According to CCSD(T)//ωB97X-D3(BJ), the gas-phase dissociation BMeBr → BBr + CH3 (remark: not checked against measurements) has a bond dissociation energy (BDE) at 0 K of 2.70 eV. At the B2GP-PLYP-D3(BJ)//ωB97X-D3(BJ) level, the gas-phase dissociation AuMe(N2) → Au(N2) + CH3 (remark: not checked against measurements; a ligand is only loosely held, with no true bond) shows a bond dissociation energy (BDE) at 0 K of 3.22 eV. According to PBE0-D3(BJ)//ωB97X-D3(BJ), the dissociation of BOF into BF and O in the gas phase (remark: not checked against measurements) has a bond dissociation energy (BDE) at 0 K of 7.45 eV. At the r2SCAN-D4//ωB97X-D3(BJ) level, the gas-phase dissociation GaMe(NMe3) → GaMe + NMe3 (remark: not checked against measurements) shows a bond dissociation energy (BDE) at 0 K of 0.51 eV. At the CCSD(T)//ωB97X-D3(BJ) level, the dissociation of GeBrI into GeBr and I in the gas phase (remark: not checked against measurements) shows a bond dissociation energy (BDE) at 0 K of 2.65 eV. At the ωB97M-V//ωB97X-D3(BJ) level, the gas-phase dissociation CoMe → Co + CH3 (remark: not checked against measurements; the double hybrid and the other functionals disagree) shows a bond dissociation energy (BDE) at 0 K of 2.61 eV. According to PBE0-D3(BJ)//ωB97X-D3(BJ), the dissociation of Al(SiCl₃)Cl₂ into Al(SiCl₃)Cl and Cl in the gas phase (remark: not checked against measurements) has a bond dissociation energy (BDE) at 0 K of 4.80 eV. According to PBE0-D3(BJ)//ωB97X-D3(BJ), the gas-phase dissociation AlO2 → AlO + O (remark: not checked against measurements) has a bond dissociation energy (BDE) at 0 K of 3.72 eV.